Computed values

Within r²SCAN+SOC, a neutral La vacancy in CaLaPt4Sn2 (P-6m2) (32-atom cell, from the pure elements) (remark: doubtful: it includes the strain energy of another functional's geometry) is found to have a formation energy of 4.48 eV.
Neutral antisite Zn on the Co sublattice in ZrCoZn₄ (Pmma) (24-atom supercell, elemental reference states) was studied in PBEsol, where its formation energy equals 0.44 eV.
A neutral Co-on-Al antisite (next to 4 Co and 4 Ta) in TiTaCo2Al4 (P4mm) (32-atom cell, from the pure elements) was studied in HSE06 (remark: doubtful: it includes the strain energy of another functional's geometry), where its formation energy equals -1.92 eV.
Within rev-vdW-DF2, neutral antisite Ga on the As sublattice in Ga₄N₃As (Pm) (32-atom supercell, elemental reference states) (remark: doubtful: it includes the strain energy of another functional's geometry) is found to have a formation energy of 0.36 eV.
Neutral antisite Zn on the Ca sublattice in Ca₂Cu₄ZnGe₃ (P4̄m2) (30-atom supercell, elemental reference states) was studied in LDA (remark: doubtful: it includes the strain energy of another functional's geometry), where its formation energy equals 3.22 eV.
A neutral vacant Au site (site 1 of 2) in PdAu₄In₂ (Cmmm) (28-atom supercell, elemental reference states) was studied in r2SCAN, where its formation energy equals 0.63 eV.
A neutral H interstitial in RhPd8 (I4/mmm) (27-atom cell, Rh-rich) was studied in HSE06 (remark: doubtful: it includes the strain energy of another functional's geometry), where its formation energy equals -0.25 eV.
Within PBEsol, a neutral vacant As site (next to 2 Cd and 6 Zn) in CsCdZn₃As₃ (Pmm2) (32-atom supercell, elemental reference states) is found to have a formation energy of 0.90 eV.
A neutral Au vacancy (next to 3 Ge) in Ba4Au5Ge3 (Cm) (36-atom cell, from the pure elements) was studied in r2SCAN, where its formation energy equals 1.68 eV.
Within r²SCAN+SOC, a neutral vacant S site (next to 1 Hf, 1 Sn and 1 Zr) in ordered Hf₀.₅Zr₀.₅SnS₄ (C2/m) (24-atom supercell, elemental reference states) is found to have a formation energy of 1.97 eV.
Within PBEsol+D3(BJ), a neutral vacant Zn site (site 2 of 2) in MgZn₂S₃ (P6₃mc) (36-atom supercell, elemental reference states) (remark: doubtful: it includes the strain energy of another functional's geometry) is found to have a formation energy of 4.61 eV.
Within PBEsol, a neutral vacant Si site in Cu₂In₂SiS₆ (Cc) (44-atom supercell, elemental reference states) is found to have a formation energy of 3.12 eV.